DFT results

r2SCAN+U run on Ni3O4 (C2/m, no. 12) finished: atomic volume = 9.8 Å3/atom
r2SCAN run on Ru2IrO5 (Pmn2_1, no. 31) finished: density ρ = 9.10 g cm⁻³, energy relative to the most stable decomposition products = 64 meV atom⁻¹, E_coh per atom = 5.25 eV/atom, total DOS at the Fermi energy = 0.40 per eV per atom
r2SCAN run on YVO4 (P2_1/c, no. 14) finished: K_0 = 118 GPa [experimental value: YVO4 (I41/amd): bulk modulus 138 GPa]
r2SCAN run on Tl2Ni2O7 (Fd-3m) finished: K_0 = 206 GPa
r2SCAN run on Na2NbSe3 (P-31m, no. 162) finished: maximum hopping amplitude t_max of the frontier d bands = 0.213 eV, energy spread of the frontier d-orbital levels = 0.04 eV, frontier d-band width W = 1.30 eV, dimensionality of the network of ions linked by large transfer integrals = 2
r2SCAN run on TiMoSi2 (P2_1/m, no. 11) finished: density ρ = 5.78 g cm⁻³, energy relative to the most stable decomposition products = 128 meV atom⁻¹, E_coh per atom = 5.43 eV/atom, total DOS at the Fermi energy = 0.49 per eV per atom
r2SCAN run on LiSr4CuNi2N4 (Cmmm), no spin finished: density ρ = 4.78 g cm⁻³, total DOS at the Fermi energy = 1.054 per eV per atom
r2SCAN+rVV10 run on Mg2NiP2 (P21/m) finished: atomic volume = 17.1 Å3/atom
r2SCAN run on BaNdV2O6 (P4/mmm, no. 123) finished: atomic volume = 11.8 Å3/atom
r2SCAN+rVV10 run on MgNb2RuSe6 (P2/m) finished: density ρ = 6.56 g cm⁻³, energy relative to the most stable decomposition products = 90 meV atom⁻¹, E_coh per atom = 4.74 eV/atom, total DOS at the Fermi energy = 0.20 per eV per atom
r2SCAN run on TiMn2Rh (Cmcm) finished: atomic volume = 14.5 Å3/atom
r2SCAN+rVV10 run on BiPd2ZrS6 (P2_1/c, no. 14) finished: density ρ = 5.68 g cm⁻³, energy relative to the most stable decomposition products = 65 meV atom⁻¹, E_coh per atom = 4.38 eV/atom
r2SCAN+U run on ScV2O6 (Cm, no. 8) finished: atomic volume = 13.4 Å3/atom
r2SCAN run on Zr4WMo3B4N4 (Pmm2, no. 25) finished: density ρ = 8.68 g cm⁻³, energy relative to the most stable decomposition products = -4 meV atom⁻¹, E_coh per atom = 6.97 eV/atom, total DOS at the Fermi energy = 0.20 per eV per atom
r2SCAN run on In3Ti2N5 (Cmc2_1, no. 36) finished: net magnetic moment μ = 0.00 μ_B/atom
r2SCAN+rVV10 run on CoSi2Bi (P-3) finished: atomic volume = 18.6 Å3/atom